First-principles data

Compound & Method & Remark & BDE at 0 K [eV] \\
\hline
the gas-phase dissociation Mo(C2H4)(CO)3 → Mo(C2H4)(CO)2 + CO & r2SCAN-D4//ωB97X-D3(BJ) & not checked against measurements & 2.16 \\